Computed values

When the Li–O complex (LiGa–ON) in alpha-GaN (charge 0, spin 1/2, about Cs symmetry, nucleus: Ga with 4 N at 1.92 to 1.96 Å, 1.94 Å from the atom with the most spin, mean of 2 alike) is calculated with PBEsol on HSE06 geometries, the ⁶⁹Ga quadrupole coupling constant is 13.4 MHz and the net unpaired spin inside the atomic Voronoi polyhedron is -0.002 electrons.

When the Fe–N complex (FeGa–NO) in β-Ga2O3 (charge +1, spin 5/2, on the Ga site with 6 O at a mean 2.00 Å and the O site with 3 Ga at a mean 1.87 Å, about Cs symmetry, nucleus: Ga with 4 O at 1.83 to 1.86 Å, 3.34 Å from the atom with the most spin, mean of 2 alike) is calculated with DD-PBE0 on HSE06 geometries, the ⁶⁹Ga quadrupole coupling constant is 15.8 MHz and the net unpaired spin inside the atomic Voronoi polyhedron is 0.006 electrons.